DFT results

With LDA + Landauer transport, we obtain for Mo at the Σ11 STGB (boundary plane (113), tilt axis [1-10]) in fcc Cu (substituting for Cu, 4.72 solute atoms per nm²) (remark: the same calculation in r2SCAN missed its lab check on pure metals' clean boundaries; what a magnetic solute adds depends strongly on the functional; the functionals differ on the solute's moment; may not be converged; its magnetic state is unsure) a specific resistance of the spin-up channel of 2.25 fΩ m² and a RA_↓ of 2.25 fΩ m².